{"compound": "PbThI₂Br₄", "space_group": "Cc, monoclinic", "method": "HSE", "remark": "doubtful: it includes the strain energy of another functional's geometry", "energy relative to the composition-weighted average of ThPbI₆ and ThPbBr₆ in their P-31c forms [meV per atom]": 1.158}